DFT results

* CuPt-ordered GaAlAs2 [R3m], Cd substituting for Ga, 1 in 7: PBE (remark: doubtful: it includes the strain energy of another functional's geometry) substitution energy 1.18 eV